compound  space group  case  theory  remark  result
SnZrO$_4$  C2/m, No. 12  -  PBEsol  -  highest zone-centre vibration of the computed cell 835.7 cm⁻¹; energy of mixing from SnO2 and ZrO2 in the C2/m structure -16.20 meV/atom
Ga$_3$NPSb  P3m1, No. 156  [0001], [11$\bar{2}$0] shear strain component = +2.25%  PET-OMat-S (machine-learned potential)  without LO-TO splitting  highest zone-center phonon frequency 516 cm⁻¹